PBE0-D3(BJ) gives the gas-phase reaction La(NHMe)3 → La(NHMe)2 + NHMe a reactant La-N distance to the leaving group of 2.270 Å, an overall Wiberg-Mayer bond order between the leaving ligand and the rest of the complex of 1.01, a relaxed stretching force constant of the bond being broken of 186 N/m, an atoms-in-molecules (AIM) charge on the leaving ligand in the reactant of -0.67 e and an electronic dissociation energy with fragments kept at their geometries in the reactant of 361 kJ/mol.